Simulation summary

MgHg7Zn8S16 (No. 1), (1-12) facet by r2SCAN -> specific surface energy 0.44 J/m2
CrFeSb4 (No. 10) by r2SCAN -> formation energy 0.02 eV per atom
Mg3MoO6 (No. 148) by r2SCAN -> V/N 10.8 Å³/atom
CaBe2N2 (No. 140) by r2SCAN -> formation energy -1.27 eV per atom